Simulation summary

Calculations on the recoil ejection of F from the surface of rearranged form of amorphous Al2O3 with F (kick along the outward normal to the F atom, which has 2 F-Al bonds to the surface and lies 1.58 Å below the highest atom, 1.11 nm² cell at 0 K) with DFT-r2SCAN (remark: a learned potential made the glass) yield a mean length of its F-Al bonds to the surface (before the kick) of 1.83 Å, a Bader charge of the kicked F (before the kick) of -0.87 e and a mean Bader charge of the Al bonded to it (before the kick) of 2.52 e.